According to PBEsol ΔSCF on r2SCAN+rVV10 geometries, a C atom (in CH3; bonded to 3 H, and to Si of the surface) of reacted AlMe3 (split into C2H6Al (on O) and CH3 (on Si)) on a-SiO$_2$ with OH coverage of 4.1 nm⁻² (coverage 0.69 per nm²) (remark: not checked against measurements; one small patch, and a learned potential made the glass; the surface is metastable, as it has a lower form; other products may be lower) has a C 1s core-electron binding energy shift (ΔCEBE) relative to C attached to 3 H and Al in an isolated Al(CH3)3 molecule of 1.05 eV.